* TiCrN₂ (P4/mmm), biaxially strained by +1.2% in the (110) plane: LDA volume 8.9 Å³ per atom
* Ir₅CoAl₆ (Cmmm), uniaxially strained by -1% along [100]: PBE volume 13.4 Å³ per atom
* PtCo₂NiSi₄ (Pm): MACE-MPA-0 (machine-learned potential) volume 12.7 Å³ per atom
* LiZn₇ (P-6m2): MACE-MPA-0 (machine-learned potential) volume 14.7 Å³ per atom